crystal & space group & system & method & remark & log₁₀ c$_{eq}$ (dissolved O atoms per host atom, T = 100 °C) & log₁₀ c$_{eq}$ (dissolved O atoms per host atom, T = 400 °C) & log₁₀ c$_{eq}$ (dissolved O atoms per host atom, T = 800 °C) \\
\hline
MoP & P-6m2 & oxygen interstitial defect, p(H$_{2}$O) = p(H$_{2}$) = 1 bar, assuming no compound formation & r2SCAN+rVV10 on rescaled r2SCAN geometries & not checked against measurements & -35.6 & -20.8 & -13.8 \\
MoSi2 & I4/mmm & interstitial O, under 1 bar each of H2O and H2, if no compound forms & r2SCAN & not checked against measurements & -49.3 & -28.3 & -18.4 \\